{"compound": "Bi2InLa", "space_group": "P4/mmm", "method": "r²SCAN+rVV10", "spectral width of the hyperbolic regime [eV]": 0.00, "mean ε2 over 800–2500 nm (interband only, no Drude term)": 43}
{"compound": "SrCu4Ag8", "space_group": "I4/mmm", "method": "r2SCAN", "spectral width of the hyperbolic regime [eV]": 0.00, "mean ε2 over 800–2500 nm (interband only, no Drude term)": 39}
{"compound": "Ga3Pt2PdMg3", "space_group": "P-62m", "method": "r2SCAN", "spectral width of the hyperbolic regime [eV]": 0.00, "mean ε2 over 800–2500 nm (interband only, no Drude term)": 46}
{"compound": "Sb4AsTe7", "space_group": "P-3m1", "method": "r²SCAN+rVV10", "spectral width of the hyperbolic regime [eV]": 0.00, "mean ε2 over 800–2500 nm (interband only, no Drude term)": 60}
{"compound": "Ga2Cu", "space_group": "I4/mcm", "method": "r2SCAN", "spectral width of the hyperbolic regime [eV]": 0.00, "mean ε2 over 800–2500 nm (interband only, no Drude term)": 33}
{"compound": "Pd3Ti2Zr", "space_group": "P4/mmm", "method": "r2SCAN", "spectral width of the hyperbolic regime [eV]": 0.00, "mean ε2 over 800–2500 nm (interband only, no Drude term)": 45}
{"compound": "RhZn2Al6", "space_group": "P-62m", "method": "r2SCAN", "spectral width of the hyperbolic regime [eV]": 0.00, "mean ε2 over 800–2500 nm (interband only, no Drude term)": 41}
{"compound": "ZnIn14Ga", "space_group": "Cmmm", "method": "r2SCAN", "spectral width of the hyperbolic regime [eV]": 0.00, "mean ε2 over 800–2500 nm (interband only, no Drude term)": 44}
{"compound": "RhFeZr2", "space_group": "P4/mmm", "method": "r2SCAN", "spectral width of the hyperbolic regime [eV]": 0.00, "mean ε2 over 800–2500 nm (interband only, no Drude term)": 35}
{"compound": "Sc3NSe", "space_group": "Cmcm", "method": "r2SCAN", "spectral width of the hyperbolic regime [eV]": 0.00, "mean ε2 over 800–2500 nm (interband only, no Drude term)": 17}
{"compound": "BiSn2In3", "space_group": "P21/m", "method": "r2SCAN", "spectral width of the hyperbolic regime [eV]": 0.00, "mean ε2 over 800–2500 nm (interband only, no Drude term)": 72}
{"compound": "Zr3Ni2", "space_group": "P4/mbm", "method": "r2SCAN", "spectral width of the hyperbolic regime [eV]": 0.00, "mean ε2 over 800–2500 nm (interband only, no Drude term)": 57}
{"compound": "Y4CuAg3", "space_group": "P4/mmm", "method": "r2SCAN", "spectral width of the hyperbolic regime [eV]": 0.00, "mean ε2 over 800–2500 nm (interband only, no Drude term)": 29}
{"compound": "ZnRh4Y2Ge3", "space_group": "P-4m2", "method": "r2SCAN", "spectral width of the hyperbolic regime [eV]": 0.00, "mean ε2 over 800–2500 nm (interband only, no Drude term)": 36}
{"compound": "Ga6Ru5", "space_group": "Immm", "method": "r2SCAN", "spectral width of the hyperbolic regime [eV]": 0.00, "mean ε2 over 800–2500 nm (interband only, no Drude term)": 29}
{"compound": "ZrMg6Y", "space_group": "P-6m2", "method": "r2SCAN", "spectral width of the hyperbolic regime [eV]": 0.00, "mean ε2 over 800–2500 nm (interband only, no Drude term)": 36}
{"compound": "GaAuAgMg2", "space_group": "P21/m", "method": "r2SCAN", "spectral width of the hyperbolic regime [eV]": 0.00, "mean ε2 over 800–2500 nm (interband only, no Drude term)": 52}
{"compound": "In4PtRhY2", "space_group": "Amm2", "method": "r2SCAN", "spectral width of the hyperbolic regime [eV]": 0.00, "mean ε2 over 800–2500 nm (interband only, no Drude term)": 28}
{"compound": "Ni2SrAs2", "space_group": "P4/nmm", "method": "r2SCAN", "spectral width of the hyperbolic regime [eV]": 0.00, "mean ε2 over 800–2500 nm (interband only, no Drude term)": 30}
{"compound": "RhMg11Sr", "space_group": "C2/m", "method": "r2SCAN", "spectral width of the hyperbolic regime [eV]": 0.00, "mean ε2 over 800–2500 nm (interband only, no Drude term)": 52}
{"compound": "AuPdLa6", "space_group": "I4/mmm", "method": "r2SCAN", "spectral width of the hyperbolic regime [eV]": 0.00, "mean ε2 over 800–2500 nm (interband only, no Drude term)": 55}
{"compound": "Al3Ag2Ba", "space_group": "C2/m", "method": "r2SCAN", "spectral width of the hyperbolic regime [eV]": 0.00, "mean ε2 over 800–2500 nm (interband only, no Drude term)": 44}
{"compound": "MnZn2AgS4", "space_group": "I-42m", "method": "r2SCAN", "spectral width of the hyperbolic regime [eV]": 0.00, "mean ε2 over 800–2500 nm (interband only, no Drude term)": 5.7}
{"compound": "Ca2MgPd4Sn3", "space_group": "P-4m2", "method": "r2SCAN", "spectral width of the hyperbolic regime [eV]": 0.00, "mean ε2 over 800–2500 nm (interband only, no Drude term)": 32}